Simulation summary

Calculations on the strontium aluminum germanide Sr₂Al₇Ge [P4mm] with r2SCAN yield a field gradient Vzz (Ge) of -0.38 ×10²¹ V/m², a field gradient's asymmetry (Ge) of 0.00, a quadrupole coupling size (Ge) of 1.82 MHz and a highest NQR line (Ge) of 0.304 MHz.

Calculations on the Sc-Fe-Rh-Ga compound ScFeRh₄Ga₂ [P4/mmm] with r2SCAN yield a field gradient Vzz (Sc) of 0.21 ×10²¹ V/m², a field gradient's asymmetry (Sc) of 0.00, a quadrupole coupling size (Sc) of 1.13 MHz, a highest NQR line (Sc) of 0.243 MHz, a field gradient Vzz (Fe) of 2.51 ×10²¹ V/m² and a field gradient's asymmetry (Fe) of 0.00.

Calculations on RbAcMgSe3 [P21/m] with r²SCAN+rVV10 yield a field gradient Vzz (Rb) of 1.88 ×10²¹ V/m², a field gradient's asymmetry (Rb) of 0.73, a quadrupole coupling size (Rb) of 6.05 MHz, a highest NQR line (Rb) of 3.28 MHz, a field gradient Vzz (Mg) of -0.99 ×10²¹ V/m² and a field gradient's asymmetry (Mg) of 0.91.

With r2SCAN, we obtain for CaYPtAu [Amm2] a field gradient Vzz (Ca) of 0.70 ×10²¹ V/m², a field gradient's asymmetry (Ca) of 0.17, a quadrupole coupling size (Ca) of 0.691 MHz, a highest NQR line (Ca) of 0.148 MHz, a field gradient Vzz (Y) of -3.43 ×10²¹ V/m² and a field gradient's asymmetry (Y) of 0.91.